Formula & Space group & Case & Theory & Acceptor ionization energy ΔEA from the valence band edge [eV] & Distance of the deepest charge transition level from the closer band edge [eV] \\
\hline
hexagonal CuLa3SiS7 & P6_3 & substitutional P impurity at the S site (PS) & r²SCAN, against HSE06's band edges & 0.87 & 0.87 \\
ZnBe3Se4 & I-42m & Li on Zn's site & r²SCAN+rVV10, against HSE06's band edges & 0.35 & 0.35 \\